Calculated properties

Compound & Symmetry & Case & Functional & Result \\
\hline
Zn2GeSiP4 & I-4, No. 82 & Zn-site Pb (Pb_Zn) & the study of a defect (r2SCAN, against HSE06's band edges) & defect's formation energy in mid-gap, under the growth that favours it 1.62 eV; defect's formation energy in mid-gap on its cheapest site, under the growth that favours it 1.62 eV \\
GeSi3O8 & P3_221, No. 154 & F at an interstitial site (F_i) & the study of a defect (r2SCAN, against HSE06's band edges) & defect's formation energy in mid-gap, under the growth that favours it 1.58 eV \\
BaSrO2 (barium strontium oxide) & R-3m, No. 166 & interstitial O (O_i) & the study of a defect (r2SCAN, against HSE06's band edges) & defect's formation energy in mid-gap, under the growth that favours it 1.15 eV; interstitial's formation energy in mid-gap, from its element 0.05 eV \\
Sc3Ga5O12 (scandium gallium oxide) & Ia-3d, No. 230 & Cr at an interstitial site (Cr_i) & the study of a defect (r2SCAN, against HSE06's band edges) & defect's formation energy in mid-gap, under the growth that favours it 1.59 eV; interstitial's formation energy in mid-gap, from its element 0.49 eV \\
BaGeO3 & P212121 & interstitial F & the study of a defect (r2SCAN, against HSE06's band edges) & defect's formation energy in mid-gap, under the growth that favours it 1.17 eV; mid-gap cost of interstitial F from its element -2.26 eV \\
Ga4SnSb2Se & I-42m, No. 121 & Ga-site Cr (Cr_Ga) & the study of a defect (r2SCAN+rVV10, against HSE06's band edges) & defect's formation energy in mid-gap, under the growth that favours it 1.69 eV \\
SnGe3O8 & Immm, No. 71 & O-site N (N_O) & the study of a defect (r2SCAN, against HSE06's band edges) & defect's formation energy in mid-gap, under the growth that favours it 2.41 eV \\
Cu2Al2Se3S & C2 & Ge on S's site & the study of a defect (r2SCAN, against HSE06's band edges) & defect's formation energy in mid-gap, under the growth that favours it 2.34 eV \\
MgCdGe2P4 & I-4, No. 82 & Mg-site Na (Na_Mg) & the study of a defect (r2SCAN, against HSE06's band edges, with one trapped carrier's self-interaction removed) & defect's formation energy in mid-gap, under the growth that favours it 1.10 eV; defect's formation energy in mid-gap on its cheapest site, under the growth that favours it 1.10 eV \\
wurtzite ZnO & P6_3mc, No. 186 & Au at an interstitial site (Au_i) & the study of a defect (r2SCAN, against HSE06's band edges) & defect's formation energy in mid-gap, under the growth that favours it 3.78 eV; interstitial's formation energy in mid-gap, from its element 3.78 eV \\
Ag2In2Se3S & C2, No. 5 & In-site Ni (Ni_In) & the study of a defect (r2SCAN+rVV10, against HSE06's band edges) & defect's formation energy in mid-gap, under the growth that favours it 1.04 eV \\
alpha-Zn2V2O7 & - & Zn-site Cu (Cu_Zn) & the study of a defect (r2SCAN, against HSE06's band edges) & defect's formation energy in mid-gap, under the growth that favours it 0.05 eV \\
Cu10Hg3Zn2Sn5S20 & C2, No. 5 & Cu-site Au (Au_Cu) & the study of a defect (r2SCAN, against HSE06's band edges) & defect's formation energy in mid-gap, under the growth that favours it 0.66 eV \\
Y2MoO6 & C2/c & interstitial O & the study of a defect (r2SCAN, against HSE06's band edges) & defect's formation energy in mid-gap, under the growth that favours it 2.45 eV; interstitial's formation energy in mid-gap, from its element 1.35 eV \\
CuHg2AlSe4 (copper mercury aluminum selenide) & I-4, No. 82 & H at an interstitial site (H_i) & the study of a defect (r2SCAN, against HSE06's band edges) & defect's formation energy in mid-gap, under the growth that favours it 1.13 eV \\
Sn3O4 & P21/c & Ta on Sn's site & the study of a defect (r2SCAN+rVV10, against HSE06's band edges) & defect's formation energy in mid-gap, under the growth that favours it 0.03 eV \\
Zn4Se3S & R3m, No. 160 & C at an interstitial site (C_i) & the study of a defect (r2SCAN, against HSE06's band edges) & defect's formation energy in mid-gap, under the growth that favours it 4.78 eV; interstitial's formation energy in mid-gap, from its element 4.78 eV \\
monoclinic InTaO4 & - & Ag at an interstitial site (Ag_i) & the study of a defect (r2SCAN, against HSE06's band edges, with one trapped carrier's self-interaction removed) & defect's formation energy in mid-gap, under the growth that favours it 3.67 eV; interstitial's formation energy in mid-gap, from its element 3.67 eV \\
PrTeI & Pmmn, No. 59 & H at an interstitial site (H_i) & the study of a defect (r2SCAN+rVV10, against HSE06's band edges) & defect's formation energy in mid-gap, under the growth that favours it 1.68 eV \\
Sr2GeO4 & Pna2_1, No. 33 & Al at an interstitial site (Al_i) & the study of a defect (r2SCAN, against HSE06's band edges) & defect's formation energy in mid-gap, under the growth that favours it 2.39 eV; interstitial's formation energy in mid-gap, from its element -0.86 eV \\
Cd8Te7Se & F-43m & interstitial Li & the study of a defect (r2SCAN+rVV10, against HSE06's band edges) & defect's formation energy in mid-gap, under the growth that favours it 0.13 eV; interstitial's formation energy in mid-gap, from its element -1.27 eV \\
InS (indium sulfide) & Pnnm, No. 58 & In-site Ca (Ca_In) & the study of a defect (r2SCAN, against HSE06's band edges) & defect's formation energy in mid-gap, under the growth that favours it 2.28 eV \\
SbS2 & C2/m, No. 12 & S-site P (P_S) & the study of a defect (r2SCAN+rVV10, against HSE06's band edges) & defect's formation energy in mid-gap, under the growth that favours it 1.50 eV \\
Ga4SnSb2Te & I-42m, No. 121 & F at an interstitial site (F_i) & the study of a defect (r2SCAN+rVV10, against HSE06's band edges) & defect's formation energy in mid-gap, under the growth that favours it 1.06 eV; interstitial's formation energy in mid-gap, from its element -2.87 eV \\